Calculated properties

| compound | symmetry | theory | Ag 4d orbital occupancy per atom | occupied Ag 4d band center relative to the Fermi level [eV] | Te 5s orbital occupancy per atom | occupied Te 5s band center relative to the Fermi level [eV] | Te 5p orbital occupancy per atom | occupied Te 5p band center relative to the Fermi level [eV] |
|---|---|---|---|---|---|---|---|---|
| Sr2AgTe3 | Cmcm | r2SCAN+rVV10 | 9.9 | -4.07 | 1.9 | -10.23 | 5.1 | -1.58 |